Simulation summary

TaW2N3 (space group R32) (+2% equibiaxial strain in (0001)) was studied in LDA, where its computed band-gap energy equals 0.00 eV. Cd4P6ICl (space group C2) was studied in GLLB-SC, where its computed band-gap energy equals 1.98 eV. Within PBE, Cs3La3Si2I4 (space group Cc) (+1% biaxial strain in the (001) plane, other dimensions held) is found to have a mean distance to the closest neighbouring atom of 3.262 Å, a shortest I–neighbor distance in the first coordination shell of 3.267 Å and a distance from iodine to the furthest atom in its first coordination sphere of 3.855 Å. Within PBE, In2V2O3S3 (space group C2) is found to have a unit-cell edge length a of 10.82 Å, a lattice constant b of 5.761 Å, a lattice parameter c of 6.270 Å, a mass per unit volume of 4.633 g cm⁻³, a mean distance to the closest neighbouring atom of 2.147 Å and a conventional unit cell angle β of 119.3 deg. In experiments on unstrained AlAs (cubic, F-43m), the band gap is 2.16 eV (indirect). Within PW91, wurtzite AlAs (space group P63mc) (uniaxial strain ∥ [11-20]: -3.6%, transverse dimensions constant) is found to have a computed band-gap energy of 1.52 eV. Within GW (G0W0 from PBEsol), cubic PbTiO3 (space group Pm-3m) (started as Pm-3m) is found to have a computed minimum direct band gap of 3.105 eV. HgTaO3 (space group Pm-3m) was studied in PBEsol, where its ΔEf equals -1.89 eV per atom. Within EAM (force field), Co2AgCu2 (space group C2/m) (uniaxially strained by +1% along [001]) is found to have an energy relative to the unstrained structure of 0.163 meV per atom and a uniaxial tensile stress (negative in compression) of 0.397 GPa. Within PBE, ScAlN2 (space group P3m1) (P = 16 GPa) (remark: doubtful) is found to have an ε(0) of 71.0. ZrHfCN (space group Cm) (+2% equibiaxial strain in (010)) was studied in revPBE, where its average DOS within approximately ±0.2 eV of the Fermi level equals 0.257 states/eV per atom, its energy relative to the unstrained structure equals 15.69 meV per atom and its average of the two in-plane principal stresses (tension taken as positive) equals 9.670 GPa. In experiments on ZrS2 (phase not stated), the band gap is 1.68 eV (indirect). ZrS2 (space group P21/c) was studied in GLLB-SC, where its computed band-gap energy equals 1.44 eV. Within PET-OMat-S (machine-learned potential), DyY (space group R-3m) is found to have a bulk modulus of 37 GPa. A sheet of AsI3 (+2% in-plane biaxial strain) was studied in r2SCAN, where its IP equals 6.59 eV. Pb3SnTe4 (space group P4/mmm) (-2.4% biaxial strain in the (001) plane) was studied in PET-OMAD-S (machine-learned potential), where its cell volume per atom equals 31.4 Å³/atom. SrY2CoO5 (space group Immm) (-2.4% equibiaxial strain in (001)) was studied in PET-OMat-S (machine-learned potential), where its energy relative to the unstrained structure equals 11.77 meV per atom and its average of the two in-plane principal stresses (tension taken as positive) equals -5.976 GPa. PtNiGeSi (space group P21) (+2% biaxial strain in the (100) plane) was studied in PBEsol, where its DOS at EF equals 0.447 states/eV per atom, its energy relative to the unstrained structure equals 3.928 meV per atom and its average of the two in-plane principal stresses (tension taken as positive) equals 2.375 GPa. Within PBE+D3(BJ), ZrSn2S3Se3 (space group P3m1) is found to have a cell volume per atom of 23.7 Å³/atom. NaH4GaO4 (space group P2/m) was studied in PBE+D3(BJ), where its computed band-gap energy equals 3.09 eV. TiVO4 (space group Pc) (+0.5% uniaxial strain along [001]) was studied in PBE, where its distance from vanadium to the furthest atom in its first coordination sphere equals 2.043 Å and its average strain perpendicular to the loading direction equals -0.170 %. NbW2Mo (space group C2/m) (C2/m order with 67% unlike pairs) was studied in PBE, where its average DOS within approximately ±0.4 eV of the Fermi level equals 0.447 states/eV per atom. chalcopyrite MgSiN2 (space group I-42d) was studied in SevenNet-0 (machine-learned potential), where its cell volume per atom equals 10.8 Å³/atom. Within PBE, ScNbO4 (space group Cmc21) (remark: doubtful) is found to have an effective mass of electrons of 1.55 m0. Within PBE, ZrGe2SiO8 (space group P3) is found to have a mass per unit volume of 2.718 g cm⁻³, a mean distance to the closest neighbouring atom of 1.718 Å, a unit-cell edge length a of 5.402 Å, a lattice parameter c of 9.493 Å and a mean distance between the zirconium site and the 4 closest atoms of 1.956 Å. MnZnPd2 (space group Pmmm) (on the lattice of MnCoPd2) was studied in PBE, where its mean distance to the closest neighbouring atom equals 2.689 Å and its mean distance between the zinc site and the 12 closest atoms equals 2.708 Å. Measurements on ZnSiP2 (I-42d) find a Debye temperature of 445 K (chalcopyrite, calorimetric, 0 K value, low-temperature specific heat). chalcopyrite ZnSiP2 (space group I-42d) was studied in r2SCAN, where its elastic Debye temperature θD equals 519.1 K. Within PBE, rock salt RbBr (space group Fm-3m) (-1% equibiaxial strain in (001)) is found to have an effective mass of electrons of 0.37 m0. Mg3CoZn9Si5 (space group P-62m) was studied in PBE, where its ΔEf equals 0.03 eV per atom. Zn4GeSiO8 (space group P3m1) was studied in AM05, where its computed band-gap energy equals 1.95 eV. Within PBE, A15 Mo3Ga (+1.5% equibiaxial strain in (001)) is found to have a mass per unit volume of 9.512 g cm⁻³, a mean distance to the closest neighbouring atom of 2.562 Å, a shortest Ga–neighbor distance in the first coordination shell of 2.765 Å, a distance from gallium to the furthest atom in its first coordination sphere of 2.815 Å and an ε⊥ (normal to the (001) plane) of -0.883 %. Ga2TeS (space group P4/mmm) was studied in PBEsol, where its mass per unit volume equals 5.854 g cm⁻³, its mean distance to the closest neighbouring atom equals 2.764 Å, its unit-cell edge length a equals 3.917 Å, its lattice parameter c equals 5.528 Å and its mean distance between the gallium site and the 6 closest atoms equals 2.768 Å. MnCoNi6 (space group P4/mmm) was studied in PBE, where its average DOS within approximately ±0.2 eV of the Fermi level equals 1.137 states/eV per atom, its spin polarization P close to the Fermi level equals -61.31 % and its largest atomic spin magnetic moment equals 3.169 μ_B. Within SevenNet-0+D3(BJ) (machine-learned potential), Hf2ZrTiS8 (space group P2/m) is found to have a bulk modulus of 45 GPa.